Computed values

an unsupported (111) nanosheet comprising 5 cationic layers of orthorhombic Pca21-ZrO2 (polar axis along c, 1×2 cell, OH⁻ added to the positive face and H⁺ to the negative face, 1 of each per 92 Å² cell) was studied in LDA on r2SCAN+rVV10 geometries (remark: not checked against measurements; sensitive to the arrangement of H), where its vacuum level at the polarization's positive face minus that at its negative face equals -0.68 eV. a free-standing (101) film of 8 cation layers cut from polar orthorhombic (Pca21) Hf0.5Zr0.5O2 (polar axis c, Hf and Zr in alternate planes, at +1.5% biaxial strain, bare) was studied in LDA on r2SCAN+rVV10 geometries (remark: not checked against measurements; it may have no barrier to the lower form; only metastable), where its vacuum level at the polarization's positive face minus that at its negative face equals -1.50 eV. a free-standing (011) film of 8 cation layers cut from polar orthorhombic (Pca21) HfO2 (polar axis c, with 1 × (O²⁻ added on the positive face and O²⁻ taken off on the negative face) per 37 Å² cell) was studied in r2SCAN on r2SCAN+rVV10 geometries (remark: not checked against measurements; it may have no barrier to the lower form; only metastable), where its vacuum level at the polarization's positive face minus that at its negative face equals 1.68 eV.